DFT results

- B2 AgSc (Pm3̄m, no. 221): r²SCAN C44 48.33 GPa, Hill-averaged Poisson ratio 0.338, aggregate compressional wave velocity V_P 4.571 km s⁻¹, polycrystalline transverse sound velocity 2.264 km s⁻¹, Debye temperature from elastic constants 279.0 K
- Si₄GeC₂Sn (Pm, no. 6), +4.5% biaxial strain in the (100) plane: GGA-PBEsol longest center-to-vertex distance in the Sn coordination polyhedron 2.230 angstrom